| compound | symmetry | case | method | remark | result |
|---|---|---|---|---|---|
| AlPt₆Y₂ | C2/m, monoclinic | +0.75% biaxial strain in the (001) plane | DFT-LDA | - | density of electronic states g(E) within roughly 0.2 eV on either side of the Fermi level 0.431 states/eV per atom |
| Zn₄NiLu | F4̄3m, cubic | - | HISS | - | density of electronic states g(E) within roughly 0.2 eV on either side of the Fermi level 0.471 states/eV per atom |
| Sn₃Y₂ | Cmcm, orthorhombic | - | r2SCAN meta-GGA | - | density of electronic states g(E) within roughly 0.2 eV on either side of the Fermi level 0.493 states/eV per atom |
| Al₂PtIrMg₄ | P6̄m2, hexagonal | -2% biaxial strain in the (0001) plane | r2SCAN+rVV10 | doubtful | density of electronic states g(E) within roughly 0.2 eV on either side of the Fermi level 0.347 states/eV per atom |
| PbPd₇ | Fm3̄m, cubic | at 6 GPa | DFT (PBEsol) | - | density of electronic states g(E) within roughly 0.2 eV on either side of the Fermi level 1.214 states/eV per atom |
| palladium monosilicide | C2/m, monoclinic | - | DFT (PBEsol) | - | density of electronic states g(E) within roughly 0.2 eV on either side of the Fermi level 0.266 states/eV per atom; Hill-averaged shear modulus G_H 47.62 GPa; modulus of elasticity (Hill average) 130.4 GPa; Poisson's ratio ν_H in the Hill approximation 0.369; longitudinal wave speed c_L in a polycrystal 5.545 km s⁻¹; isotropic aggregate V_S 2.525 km s⁻¹ |
| Hf2TaSe4Te2 | C2/m | - | HSE06+D3(BJ) | - | density of electronic states g(E) within roughly 0.2 eV on either side of the Fermi level 0.223 states/eV per atom |
| LiAu₉ | Pmmm, orthorhombic | - | optPBE-vdW | - | density of electronic states g(E) within roughly 0.2 eV on either side of the Fermi level 0.285 states/eV per atom |
| GaMo₂C MAX phase | - | +1.5% uniaxial strain along [11-20], other dimensions held | r2SCAN meta-GGA | - | density of electronic states g(E) within roughly 0.2 eV on either side of the Fermi level 0.549 states/eV per atom; elastic strain energy 2.551 meV atom⁻¹; uniaxial stress (+ tensile, − compressive) 4.283 GPa |
| RhKF₆ | R3̄, rhombohedral | -1% biaxial strain in the (10-10) plane | DFT (PBEsol) | - | density of electronic states g(E) within roughly 0.2 eV on either side of the Fermi level 0.824 states/eV per atom; spin polarization near the Fermi level -99.98 %; max. atomic spin moment m_s 1.160 μ_B; elastic strain energy 0.750 meV atom⁻¹; half-trace of the in-plane stress tensor (compression negative) -0.369 GPa |
| InTa3Bi5 | P6/mmm | -2% biaxial strain in the (10-10) plane | rev-vdW-DF2 | - | density of electronic states g(E) within roughly 0.2 eV on either side of the Fermi level 0.533 states/eV per atom |
| Sn₂TaS₂Se₄ | C2/m, monoclinic | +1.5% shear strain between [010] and [100] | rev-vdW-DF2 | - | density of electronic states g(E) within roughly 0.2 eV on either side of the Fermi level 0.244 states/eV per atom; elastic strain energy 0.346 meV atom⁻¹; shearing stress 0.305 GPa |
| PtNb2S6 | C2/m | +2.4% biaxial strain in the (001) plane | rev-vdW-DF2 | - | density of electronic states g(E) within roughly 0.2 eV on either side of the Fermi level 0.145 states/eV per atom; elastic strain energy 7.065 meV atom⁻¹; half-trace of the in-plane stress tensor (compression negative) 2.555 GPa |
| AuRu₄Ta | F4̄3m, cubic | - | TM | - | density of electronic states g(E) within roughly 0.2 eV on either side of the Fermi level 1.396 states/eV per atom |
| gadolinium trihydride | P6₃/mmc, hexagonal | +1% biaxial strain in the (0001) plane | mBEEF | - | density of electronic states g(E) within roughly 0.2 eV on either side of the Fermi level 0.017 states/eV per atom; max. atomic spin moment m_s 6.847 μ_B; elastic strain energy 1.171 meV atom⁻¹; half-trace of the in-plane stress tensor (compression negative) 2.139 GPa |
| Al₃Cu₂NiZrSc₂ | Amm2, orthorhombic | +0.75% biaxial strain in the (100) plane | r2SCAN meta-GGA | - | density of electronic states g(E) within roughly 0.2 eV on either side of the Fermi level 0.486 states/eV per atom; elastic strain energy 0.138 meV atom⁻¹; half-trace of the in-plane stress tensor (compression negative) 0.400 GPa |